First-principles data

Compound	Case	Theory	Total number of ruptured back bonds in the cell
GaN (10-10) slab with every top Ga bonded to one OH and every top N to one H, after swapping 1.0 OH/nm² for F	0.99 nm² cell	r²SCAN+rVV10	0